First-principles data

MgKSb (P4/nmm) / LDA / bulk modulus 28 GPa